Computed values

Calculations on wurtz-stannite Cu2CdSiS4 with r2SCAN meta-GGA yield a hole Fröhlich polaron binding energy of 29 meV and a Fröhlich binding energy for electrons of 14 meV.
With r2SCAN meta-GGA, we obtain for chalcopyrite CuBS2 a hole Fröhlich polaron binding energy of 17 meV and a Fröhlich binding energy for electrons of 12 meV.
Calculations on rock-salt SrO [Fm-3m] with r2SCAN meta-GGA yield a hole Fröhlich polaron binding energy of 253 meV and a Fröhlich binding energy for electrons of 148 meV.
With r2SCAN meta-GGA, we obtain for GeTe2 [No. 122] a hole Fröhlich polaron binding energy of 6 meV and a Fröhlich binding energy for electrons of 6 meV.
Calculations on β-SiB3 with r2SCAN meta-GGA yield a hole Fröhlich polaron binding energy of 8 meV and a Fröhlich binding energy for electrons of 7 meV.
With r2SCAN meta-GGA, we obtain for Ge(TeO3)2 [No. 14] a hole Fröhlich polaron binding energy of 245 meV and a Fröhlich binding energy for electrons of 203 meV.
With r2SCAN meta-GGA, we obtain for CuBe2GaSe4 [I-42m] a hole Fröhlich polaron binding energy of 23 meV and a Fröhlich binding energy for electrons of 19 meV.
Calculations on alpha-Ga2O3 with r2SCAN meta-GGA yield a hole Fröhlich polaron binding energy of 270 meV and a Fröhlich binding energy for electrons of 93 meV.